gas-phase reaction Al(CH3CH(CH2)CH3)2(iPr-amd) → Al(CH3CH(CH3)NC(CH3)NCHCH3)(CH3CH(CH2)CH3)2 + CH3, iPr-amd: N,N'-diisopropylacetamidinate | a collision-limit estimate on ωB97M(2)//PBE0-D3(BJ) with Lindemann falloff (remark: not checked against measurements) | log10(k_max / s⁻¹) at 300 °C in 100 Pa N2, with k_max an upper bound on the rate constant -10.5
gas-phase reaction Ru(acac)3 → Ru(CH3C(O)CHCO)(acac)2 + CH3, acac: acetylacetonate | a collision-limit estimate on PBE0-D3(BJ) with Lindemann falloff (remark: not checked against measurements) | log10(k_max / s⁻¹) at 300 °C in 100 Pa N2, with k_max an upper bound on the rate constant -5.7
gas-phase reaction Al(N(CH3)2)2(MeCp) → Al(N(CH3)2)2 + MeCp | a collision-limit estimate on r2SCAN-D4//PBE0-D3(BJ) with Lindemann falloff (remark: not checked against measurements) | log10(k_max / s⁻¹) at 300 °C in 100 Pa N2, with k_max an upper bound on the rate constant -5.8
the gas-phase reaction Ni(Me-amd)2 → Ni(Me-amd) + Me-amd, Me-amd: N,N'-dimethylacetamidinate | a collision-limit estimate on ωB97M(2)//PBE0-D3(BJ) with Lindemann falloff (remark: not checked against measurements) | log10(k_max / s⁻¹) at 300 °C in 100 Pa N2, with k_max an upper bound on the rate constant -14.5